DFT results

Calculations on Sn at the Al position (next to 3 As and 1 P) in ordered AlP₀.₅As₀.₅ (R3m, rhombohedral) (1 in 16) with DFT-PBE yield a substitution energy of 1.85 eV. With vdW-DF-C09, we obtain for Ga at the Mn position in wolframite-type MnMoO₄ (P2/c, monoclinic) (1 in 4) (remark: not the ground state; doubtful: it includes the strain energy of another functional's geometry) a substitution energy of -0.07 eV. Calculations on Sb substituting for Sn (site 3 of 5) in Sn5Ge4Si (Cm) (1 in 15) with PBE+D3(BJ) (remark: doubtful: it includes the strain energy of another functional's geometry) yield a substitution energy of 0.34 eV. With DFT-PBE, we obtain for P at the Sb position (site 3 of 6) in Ga₇AsSb₆ (Cm, monoclinic) (1 in 18) a substitution energy of -0.27 eV. Calculations on P at the C position in K₂PtC₂ (P3̄m1, trigonal) (1 in 12) with DFT-PBEsol yield a substitution energy of 0.70 eV. With DFT-PBEsol, we obtain for Zn at the Ni position in CuAl2-type Ta₂Ni (1 in 8) a substitution energy of 1.01 eV. Calculations on C at the N position (site 1 of 2) in orthorhombic MgSiN₂ (1 in 16) with DFT-PBE (remark: doubtful: it includes the strain energy of another functional's geometry) yield a substitution energy of 3.88 eV. Calculations on Ga at the Zn position (6-fold site) in Zn₂SnSiO₆ (R3, rhombohedral) (1 in 8) with DFT-PBE yield a substitution energy of 0.66 eV. Calculations on Nb at the Cr position in rock-salt CrC (1 in 16) with DFT-PBEsol (remark: doubtful: it includes the strain energy of another functional's geometry) yield a substitution energy of -0.52 eV. With DFT (LDA), we obtain for I at the Se position in a sheet of ordered AlSe₀.₅S₀.₅ (1 in 9) (remark: doubtful: it includes the strain energy of another functional's geometry) a substitution energy of 1.28 eV. With DFT (LDA), we obtain for Zn at the Li position in alpha-LiAlO₂ (1 in 16) a substitution energy of 5.95 eV. Calculations on Si at the P position in Ga₃NPAs (P3m1, trigonal) (1 in 4) with PET-MAD-S 1.6 (machine-learned potential) yield a substitution energy of 1.91 eV. Calculations on Zn at the Ga position in GaP (R3m, rhombohedral) (under +1.6% of biaxial strain in the (111) plane, 1 in 16) with PET-OMAD-S (machine-learned potential) yield a substitution energy of 0.73 eV. Calculations on Ge at the Si position (next to 1 Mo, 5 Si and 4 W) in W₂MoSi₆ (Immm, orthorhombic) (1 in 18) with DFT-PBE yield a substitution energy of 0.75 eV. With PET-OMat-S (machine-learned potential), we obtain for P at the N position (site 2 of 6) in ordered Ga₀.₈₇₅Al₀.₁₂₅N (Cm, monoclinic) (1 in 24) a substitution energy of 2.20 eV. Calculations on Al substituting for B in hexagonal ReB2 (P63/mmc) (1 in 16) with DFT (LDA) (remark: doubtful: it includes the strain energy of another functional's geometry) yield a substitution energy of 3.49 eV.